First-principles data

## ordered GeSe0.25S0.75 [P-1, no. 2], nickel on the germanium site, atomically ordered alloy, substitution at the 2i Wyckoff site, 3 neighbouring S atoms, average site–S distance 2.44 Å
DD-RSH-CAM results
closest nickel–sulfur distance, charge state 0: 2.33 Å
magnitude of the Ni displacement from its lattice site for defect charge 0: 0.35 Å